Simulation summary

| crystal | case | method | remark | result |
|---|---|---|---|---|
| amorphous InGaZnO4 of low density (5.24 g/cm³) | O atom (neighbours Ga at 1.84 Å (which has 4 O), Zn at 1.92 Å (4 O), In at 2.33 Å (4 O); 3.23 Å from the defect) at an O vacancy (charge +1; the missing O was bonded to 1 In, 1 Ga and 2 Zn; nearest metals In at 1.9 Å, Zn at 2.3 Å, Zn at 2.4 Å, Ga at 2.7 Å and Zn at 3.6 Å) | HSE06 on r²SCAN geometries | a learned potential made the glass; this form is never the stable one in HSE06 | Ns↑ − Ns↓ in the atom's PAW sphere 0.007 electrons; atomic p spin population (PAW sphere) 0.063 electrons |
| non-crystalline Ga-Zn oxide of metal composition Ga:Zn = 5:1 | Ga atom (neighbours O at 1.82, 1.82, 1.86 and 1.93 Å; nearest metal Ga at 2.82 Å; 3.41 Å from the defect) at an O vacancy (charge +1; the missing O was bonded to 2 Ga and 2 Zn; nearest metals Ga at 2.0 Å, Ga at 2.1 Å, Zn at 2.5 Å, Zn at 2.7 Å and Ga at 3.1 Å) | HSE06 on r²SCAN geometries | a learned potential made the glass; this form is never the stable one in HSE06 | Ns↑ − Ns↓ in the atom's PAW sphere 0.004 electrons; atomic p spin population (PAW sphere) 0.003 electrons; d component of the site-projected spin magnetisation (PAW sphere) 0.000 electrons |
| In-Ga-Zn oxide (amorphous, 1:4:1 metal atomic ratio) | In atom (neighbours O at 2.00, 2.06, 2.07, 2.19 and 2.64 Å; nearest metal Ga at 3.27 Å; 4.62 Å from the defect) at an O vacancy holding two H (charge +1; as H2; the missing O was bonded to 1 In and 2 Ga; nearest metals Ga at 2.1 Å, In at 2.5 Å, Ga at 2.6 Å, Ga at 2.9 Å and Ga at 3.4 Å) | HSE06 on r²SCAN geometries | a learned potential made the glass; this form is never the stable one in HSE06 | Ns↑ − Ns↓ in the atom's PAW sphere 0.003 electrons; atomic p spin population (PAW sphere) 0.001 electrons; d component of the site-projected spin magnetisation (PAW sphere) 0.000 electrons |
| In-Ga-Zn oxide (amorphous, 5:1:6 metal atomic ratio) | Zn atom (neighbours O at 1.89, 1.96 and 2.06 Å; H at 1.63 Å; nearest metal Zn at 2.79 Å; 1.63 Å from the defect) at interstitial H (charge 0; as H on metal; nearest metals Zn at 1.6 Å, Zn at 1.8 Å, Zn at 2.4 Å, Zn at 3.2 Å and Zn at 3.3 Å) | HSE06 on r²SCAN geometries | a learned potential made the glass; the structure isn't a minimum in HSE06; this form is never the stable one in HSE06 | Ns↑ − Ns↓ in the atom's PAW sphere 0.009 electrons; atomic p spin population (PAW sphere) 0.029 electrons; d component of the site-projected spin magnetisation (PAW sphere) 0.022 electrons |
| non-crystalline In-Zn oxide of metal composition In:Zn = 1:2 | O atom (neighbours Zn at 2.04 Å (which has 4 O), In at 2.13 Å (4 O), In at 2.22 Å (6 O), In at 2.31 Å (6 O); 2.98 Å from the defect) at an O vacancy (charge +1; the missing O was bonded to 4 In; nearest metals In at 1.9 Å, In at 2.1 Å, In at 2.5 Å, Zn at 2.9 Å and In at 2.9 Å) | HSE06 on r²SCAN geometries | a learned potential made the glass; it may ionize in a larger cell; this form is never the stable one in HSE06 | Ns↑ − Ns↓ in the atom's PAW sphere 0.008 electrons; atomic p spin population (PAW sphere) 0.066 electrons |
| In-Ga-Zn oxide (amorphous, 1:1:4 metal atomic ratio) | In atom (neighbours O at 2.09, 2.11, 2.24, 2.34 and 2.49 Å; nearest metal Zn at 2.94 Å; 1.93 Å from the defect) with the most spin in its sphere at an O vacancy (charge +1; the missing O was bonded to 1 In, 1 Ga and 1 Zn; nearest metals In at 1.9 Å, Zn at 2.2 Å, Ga at 2.8 Å, Zn at 3.1 Å and Zn at 3.3 Å) | HSE06 on r²SCAN geometries | a learned potential made the glass; it may ionize in a larger cell; this form is never the stable one in HSE06 | Ns↑ − Ns↓ in the atom's PAW sphere 0.155 electrons; atomic p spin population (PAW sphere) 0.055 electrons; d component of the site-projected spin magnetisation (PAW sphere) 0.006 electrons |
| In-Ga-Zn oxide (amorphous, 1:1:2 metal atomic ratio) | O atom (neighbours Ga at 1.86 Å (which has 4 O), In at 2.10 Å (5 O), In at 2.11 Å (4 O); 3.51 Å from the defect) at an O vacancy (charge +1; the missing O was bonded to 1 In, 1 Ga and 2 Zn; nearest metals Zn at 1.8 Å, In at 2.0 Å, Zn at 2.3 Å, Ga at 2.5 Å and Zn at 3.2 Å) | LAK on r²SCAN geometries | a learned potential made the glass; it may ionize in a larger cell; this form is never the stable one in HSE06 | Ns↑ − Ns↓ in the atom's PAW sphere 0.007 electrons; atomic p spin population (PAW sphere) 0.046 electrons |
| In-Ga-Zn oxide (amorphous, 2:1:1 metal atomic ratio) | In atom (neighbours O at 2.02, 2.07, 2.10 and 2.56 Å; nearest metal Zn at 2.97 Å; 1.99 Å from the defect) with the most spin in its sphere at an O vacancy (charge +1; the missing O was bonded to 3 In and 1 Zn; nearest metals Zn at 1.9 Å, In at 2.0 Å, In at 2.4 Å, In at 2.7 Å and Zn at 3.5 Å) | r2SCAN meta-GGA | a learned potential made the glass; this form is never the stable one in HSE06 | Ns↑ − Ns↓ in the atom's PAW sphere 0.069 electrons; atomic p spin population (PAW sphere) 0.076 electrons; d component of the site-projected spin magnetisation (PAW sphere) 0.007 electrons |
| In-Ga-Zn oxide (amorphous, 1:3:6 metal atomic ratio) | O atom (neighbours Ga at 1.86 Å (which has 3 O), Ga at 1.90 Å (4 O), Zn at 2.15 Å (5 O), Zn at 2.22 Å (4 O); 2.67 Å from the defect) at an O vacancy (charge +1; the missing O was bonded to 1 In, 1 Ga and 2 Zn; nearest metals Ga at 1.9 Å, Zn at 2.0 Å, Zn at 2.3 Å, In at 2.8 Å and Ga at 3.5 Å) | HSE06 on r²SCAN geometries | a learned potential made the glass; this form is never the stable one in HSE06 | Ns↑ − Ns↓ in the atom's PAW sphere 0.008 electrons; atomic p spin population (PAW sphere) 0.068 electrons |
| In-Ga-Zn oxide (amorphous, 3:1:2 metal atomic ratio) | In atom (neighbours O at 2.06, 2.16, 2.19, 2.27, 2.36 and 2.60 Å; nearest metal In at 3.40 Å; 4.03 Å from the defect) at an O vacancy (charge +1; the missing O was bonded to 1 In, 1 Ga and 2 Zn; nearest metals In at 1.8 Å, Zn at 2.2 Å, Zn at 2.6 Å, Ga at 3.0 Å and Ga at 3.6 Å) | HSE06 on r²SCAN geometries | a learned potential made the glass; this form is never the stable one in HSE06 | Ns↑ − Ns↓ in the atom's PAW sphere 0.002 electrons; atomic p spin population (PAW sphere) 0.000 electrons; d component of the site-projected spin magnetisation (PAW sphere) 0.000 electrons |
| non-crystalline In-Ga oxide of metal composition In:Ga = 1:5 | O atom (neighbours Ga at 1.86 Å (which has 4 O), In at 2.12 Å (5 O), In at 2.28 Å (6 O), In at 2.56 Å (6 O); 2.75 Å from the defect) at an O vacancy (charge +1; the missing O was bonded to 2 In and 2 Ga; nearest metals Ga at 2.1 Å, In at 2.2 Å, In at 2.2 Å, Ga at 2.6 Å and Ga at 3.1 Å) | HSE06 on r²SCAN geometries | a learned potential made the glass; this form is never the stable one in HSE06 | Ns↑ − Ns↓ in the atom's PAW sphere 0.009 electrons; atomic p spin population (PAW sphere) 0.039 electrons |
| amorphous In-Ga-Zn oxide (In:Ga:Zn = 3:1:1) | In atom (neighbours O at 2.09, 2.11, 2.13 and 2.13 Å; nearest metal Ga at 3.39 Å; 2.12 Å from the defect) at an O vacancy (charge +1; the missing O was bonded to 3 In; nearest metals In at 2.1 Å, In at 2.1 Å, In at 2.1 Å, Ga at 3.5 Å and In at 3.8 Å) | HSE06 on r²SCAN geometries | a learned potential made the glass; this form is never the stable one in HSE06 | Ns↑ − Ns↓ in the atom's PAW sphere 0.020 electrons; atomic p spin population (PAW sphere) 0.018 electrons; d component of the site-projected spin magnetisation (PAW sphere) 0.008 electrons |
| amorphous In-Ga oxide (In:Ga = 3:1) | In atom (neighbours O at 2.05, 2.12, 2.13, 2.14 and 2.20 Å; nearest metal In at 3.12 Å; 2.82 Å from the defect) at an O vacancy (charge +1; the missing O was bonded to 3 In; nearest metals In at 2.1 Å, In at 2.3 Å, In at 2.4 Å, In at 2.8 Å and Ga at 3.7 Å) | HSE06 on r²SCAN geometries | a learned potential made the glass; it may ionize in a larger cell; this form is never the stable one in HSE06 | Ns↑ − Ns↓ in the atom's PAW sphere 0.006 electrons; atomic p spin population (PAW sphere) 0.001 electrons; d component of the site-projected spin magnetisation (PAW sphere) 0.000 electrons |
| amorphous In-Ga-Zn oxide (In:Ga:Zn = 4:2:3) | In atom (neighbours O at 2.11, 2.13, 2.14 and 2.22 Å; nearest metal Ga at 3.14 Å; 1.69 Å from the defect) with the most spin in its sphere at an O vacancy holding one H (charge 0; as H on metal; the missing O was bonded to 1 In, 1 Ga and 2 Zn; nearest metals In at 1.7 Å, In at 2.2 Å, In at 2.3 Å, Zn at 2.9 Å and Ga at 3.4 Å) | HSE06 on r²SCAN geometries | a learned potential made the glass; this form is never the stable one in HSE06 | Ns↑ − Ns↓ in the atom's PAW sphere 0.086 electrons; atomic p spin population (PAW sphere) 0.076 electrons; d component of the site-projected spin magnetisation (PAW sphere) 0.010 electrons |
| non-crystalline Ga-Zn oxide of metal composition Ga:Zn = 1:5 | Zn atom (neighbours O at 1.93, 1.98 and 2.00 Å; H at 1.68 Å; nearest metal Ga at 2.95 Å; 1.68 Å from the defect) at an O vacancy holding one H (charge 0; as H on metal; the missing O was bonded to 1 Ga and 3 Zn; nearest metals Ga at 1.6 Å, Zn at 2.0 Å, Zn at 2.1 Å, Zn at 2.8 Å and Ga at 3.2 Å) | LAK on r²SCAN geometries | a learned potential made the glass; this form is never the stable one in HSE06 | Ns↑ − Ns↓ in the atom's PAW sphere 0.018 electrons; atomic p spin population (PAW sphere) 0.026 electrons; d component of the site-projected spin magnetisation (PAW sphere) 0.011 electrons |
| amorphous In-Ga-Zn oxide (In:Ga:Zn = 3:2:1) | In atom (neighbours O at 2.11, 2.14, 2.15, 2.16 and 2.18 Å; nearest metal Zn at 3.08 Å; 2.1 Å from the defect) at an O vacancy (charge +1; the missing O was bonded to 2 In and 1 Ga; nearest metals In at 1.8 Å, In at 2.1 Å, Ga at 2.3 Å, In at 3.0 Å and Ga at 3.4 Å) | HSE06 on r²SCAN geometries | a learned potential made the glass; it may ionize in a larger cell; this form is never the stable one in HSE06 | Ns↑ − Ns↓ in the atom's PAW sphere 0.009 electrons; atomic p spin population (PAW sphere) 0.009 electrons; d component of the site-projected spin magnetisation (PAW sphere) 0.006 electrons |